DFT results

Formula & Symmetry & Functional & Volume per atom [Å³ per atom] \\
\hline
NaC6 (sodium carbide) & Immm & r²SCAN & 10.5 \\
BaFe2Ge2 (barium iron germanide) & I4/mmm & r²SCAN & 21.7 \\